Calculations on the surface step with line direction [-12-10] on the (10-10) plane of Co (P63/mmc) ((20-21) vicinal slab, no reconstruction, step height 1 layer, terrace width 7.9 Å, short first interlayer spacing on the terrace, second-lowest-energy step-edge termination (PBEsol), minimum coordination number 6 at Co) with r²SCAN+rVV10 on rescaled PBEsol geometries (remark: this method missed its lab check) yield a formation energy per step-edge period of 631 meV and a formation energy per unit length of step edge of 255.8 meV/Å.